Calculated properties

compound & system & functional & remark & result \\
\hline
SiO₂(101) (α-cristobalite, 4.9 single silanols/nm²) & band of the Si-O stretch of OH bonded to Si (mixed with the motion of the slab's own bonds; bend of OH bonded to Si; the higher in wavenumber of 2 such; 3 modes per cell) at the reacting site before the step O-SiMe3* + [AlMe2(OiPr)]2 → O-Al2Me3(OiPr)2* + SiMe4 (earlier: SiMe3(NMe2) binds at O-H and loses NMe2 as HNMe2), in-plane cell area of 1.6 nm² & r²SCAN+rVV10 & not checked against measurements & absolute IR intensity A per cell (E-field perpendicular to the surface) 14 km/mol \\
hydroxylated m-HfO₂(1̄11) surface with 2.3 nm⁻² terminal and 2.3 nm⁻² bridging OH & reaction O-H* + O-ZrCl3* → (O)2ZrCl2* + HCl (later ligand exchange; following O-H* + ZrCl4 → O-ZrCl3* + HCl; the grafted Zr is bonded to two O and one OH of the surface), in-plane supercell area of 1.31 nm² & transition-state theory on r²SCAN+rVV10 & this method missed its lab check on barriers; a lower path may exist; the products lie above the transition state & decimal log of the per-second rate constant for surmounting the reaction barrier at 100 °C -7.2; decimal log of the per-second rate constant for surmounting the reaction barrier at 200 °C -2.8; decimal log of the per-second rate constant for surmounting the reaction barrier at 300 °C 0.0; decimal log of the per-second rate constant for surmounting the reaction barrier at 400 °C 2.0 \\